When BaCdS2 (space group R-3m) is calculated with HSE06, on r2SCAN's cells, the HSE06 gap pressure coefficient ∂E_g/∂p is 71.0 meV per GPa. We ran HSE06, on r2SCAN+rVV10's cells on KNaS2 (space group P63/mmc) and found that its HSE06 gap pressure coefficient ∂E_g/∂p is 22.1 meV per GPa. We ran HSE06, on r2SCAN's cells on Tl2CdGeSe4 (space group I-42m) and found that its HSE06 gap pressure coefficient ∂E_g/∂p is -112.6 meV per GPa. When Rb2LiGaBr6 (space group Fm-3m) is calculated with HSE06, on r2SCAN+rVV10's cells, the HSE06 gap pressure coefficient ∂E_g/∂p is 17.5 meV per GPa. When NaErP2S6 (space group P-1) is calculated with HSE06, on r2SCAN's cells (remark: 4f levels left out), the HSE06 gap pressure coefficient ∂E_g/∂p is -17.8 meV per GPa and the HSE06 band gap volume deformation potential is 0.52 eV. We ran HSE06, on r2SCAN's cells on sodium dithionate (Na2S2O6) (space group P321) and found that its HSE06 gap pressure coefficient ∂E_g/∂p is 95.6 meV per GPa and its HSE06 band gap volume deformation potential is -2.91 eV. We ran HSE06, on r2SCAN's cells on Ba2CdAs2 (space group I4/mmm) and found that its HSE06 gap pressure coefficient ∂E_g/∂p is -132.9 meV per GPa. When TlRa2TaO6 (space group Fm-3m) is calculated with HSE06, on r2SCAN's cells, the HSE06 gap pressure coefficient ∂E_g/∂p is 72.6 meV per GPa.